First-principles data

compound & symmetry & system & method & calculated electronic band gap [eV] \\
\hline
Hf$_6$ZrTi$_2$(10$\bar{1}$0) & P6/mmm & film thickness 4.2 Å & HSE06 & 0.0 \\
CoAgCu(1 0 0) & C2/m & film thickness 11.9 Å & HSE06 & 0.0 \\
FePd$_6$Zn$_5$(1 0 0) & C2/m & film thickness 19.6 Å & HISS & 0.0 \\
YGaN$_2$(11$\bar{2}$0) & P3m1 & film thickness 3.5 Å & HSEsol & 2.6 \\
Sc$_3$RhGaAl$_2$Sn$_2$(0 1 0) & Amm2 & film thickness 6.0 Å & rev-vdW-DF2 & 0.0 \\
Fe$_4$PtPd$_2$Ni$_3$(1 1 0) & P4mm & film thickness 7.4 Å & r2SCAN & 0.0 \\
K$_2$AgVS$_4$(0 1 0) & Fddd & film thickness 9.6 Å & HISS & 1.9 \\
BaGeAs$_2$ & I$\bar{4}$2d & - & HSE06 & 0.6 \\